Q: What does r²SCAN give for Ag2 Au4 Pt1 (C2/m, #12)?
A: The DOS(EF) is 0.30 per eV per atom.

Task: estimate the r²SCAN result for Ga2 Ge1 Ni5 (I4/mmm, #139).
Answer: DOS(EF) 0.42 per eV per atom

Q: What does r²SCAN give for Au5 Mg6 Zn1 (Immm, #71)?
A: The DOS(EF) is 0.27 per eV per atom.

Q: What does r²SCAN give for La2 Si1 Sn1 (P2₁/m, #11)?
A: The DOS(EF) is 0.57 per eV per atom.

Q: What does r²SCAN give for Ir1 Si2 Sr1 (Cmcm, #63)?
A: The DOS(EF) is 0.41 per eV per atom.

Q: What does r2SCAN+rVV10 give for Po2 Sb2 Se1 (R3̄m, #166)?
A: The DOS(EF) is 0.001 per eV per atom.

Q: What does r²SCAN give for Rh1 Ti1 Zn6 (P6̄m2, #187)?
A: The DOS(EF) is 0.38 per eV per atom.

Q: What does r²SCAN give for Rh1 Ru6 Ta5 (Immm, #71)?
A: The DOS(EF) is 0.51 per eV per atom.

Q: What does r²SCAN give for Au2 Mg3 Pt1 Sc3 (P6̄2m, #189)?
A: The DOS(EF) is 0.77 per eV per atom.

Task: estimate the r²SCAN result for Ti5InBi2 (I4/mcm).
Answer: DOS(EF) 0.82 per eV per atom

Task: estimate the r²SCAN result for Ge3 Pd1 Y3 (C2/m, #12).
Answer: DOS(EF) 0.42 per eV per atom

Q: What does r²SCAN give for Ba1 In7 (P4/mmm, #123)?
A: The DOS(EF) is 0.31 per eV per atom.

Task: estimate the r²SCAN result for Al1 Ni5 Y1 (Pnma, #62).
Answer: DOS(EF) 0.66 per eV per atom

Q: What does r²SCAN give for Zr4MnRu3 (P4/mmm)?
A: The DOS(EF) is 0.50 per eV per atom.

Q: What does r²SCAN give for Rh1 Sr1 Ti1 (P4/nmm, #129)?
A: The DOS(EF) is 0.99 per eV per atom.

Q: What does r²SCAN give for Fe1 Ga12 Y4 (Im3̄m, #229)?
A: The DOS(EF) is 0.26 per eV per atom.

Q: What does r²SCAN give for La1 Si3 Sr1 (Cmcm, #63)?
A: The DOS(EF) is 0.46 per eV per atom.

Task: estimate the r²SCAN result for Zr6AlC4 (Cmcm).
Answer: DOS(EF) 0.39 per eV per atom

Q: What does r²SCAN give for NbNiP8 (P-31c)?
A: The DOS(EF) is 0.25 per eV per atom.

Q: What does r2SCAN+rVV10 give for Ca1 Ce3 Rb3 S8 (R3̄m, #166)?
A: The DOS(EF) is 0.93 per eV per atom.

Q: What does r²SCAN give for B1 Hf1 (Cmcm, #63)?
A: The DOS(EF) is 0.39 per eV per atom.

Task: estimate the r²SCAN result for Ag5 Mg4 (P6₃/mcm, #193).
Answer: DOS(EF) 0.27 per eV per atom

Task: estimate the r²SCAN result for LaMgSn2 (P4/mmm).
Answer: DOS(EF) 0.56 per eV per atom

Task: estimate the r²SCAN result for Nd5Co21B4 (P6/mmm).
Answer: DOS(EF) 0.75 per eV per atom